DFT results

Within r²SCAN with half a core hole, the mean spectrum of 8 random O atoms in amorphous InGaZnO4 (cooled at 270 K/ps) (defect-free, quenched sample 1, 1 eV broadening, energy scale calibrated to ZnO's measured peak) (remark: not checked against measurements; a learned potential made the glass) is found to have an absorption cross-section at the only O K-edge peak of 1.05 Mb.
gaseous ReOF2 (name: difluorooxorhenium) was studied in ωB97M-V//ωB97X-D3(BJ), where its lowest-energy spin multiplicity equals 2.